Calculated properties

pair of neutral Fe and Kr atoms in vacuum, lowest electronic state found, spin-unrestricted by scalar-relativistic r²SCAN => ⟨S²⟩ at 2 Å 6.02, ⟨S²⟩ at 2.2 Å 6.02, ⟨S²⟩ at 2.4 Å 6.02, ⟨S²⟩ at 2.6 Å 6.02, ⟨S²⟩ at 2.8 Å 6.02, ⟨S²⟩ at 3 Å 6.02
pair of neutral Al and La atoms in vacuum, lowest electronic state found, spin-unrestricted by scalar-relativistic r²SCAN => ⟨S²⟩ at 2 Å 0.00, ⟨S²⟩ at 2.2 Å 0.00, ⟨S²⟩ at 2.4 Å 6.01
an isolated pair of neutral V and Ag atoms, lowest electronic state found, spin-unrestricted by scalar-relativistic r²SCAN => ⟨S²⟩ at 2 Å 6.03, ⟨S²⟩ at 2.2 Å 6.04, ⟨S²⟩ at 2.4 Å 6.06
pair of neutral Tc and La atoms in vacuum, lowest electronic state found, spin-unrestricted by scalar-relativistic r²SCAN => ⟨S²⟩ at 1.4 Å 0.00, ⟨S²⟩ at 1.5 Å 0.00, ⟨S²⟩ at 1.6 Å 0.00, ⟨S²⟩ at 1.8 Å 0.00, ⟨S²⟩ at 2 Å 2.02